According to r2SCAN+rVV10 shifted to the HSE06 gap, orthorhombic TlGdMnS$_{3}$ [Cmcm] has a refractive index at 589 nm for light polarized along a of 2.70, a refractive index n$_{b}$ at 589 nm of 2.54 and an index of refraction for c-polarized light (589 nm) of 2.67. At the r2SCAN+rVV10 shifted to the HSE06 gap level, trigonal AcH$_{2}$Br [P$\bar{3}$m1] shows a n(E ⊥ c) at 589 nm of 2.14 and an index of refraction for c-polarized light (589 nm) of 2.08.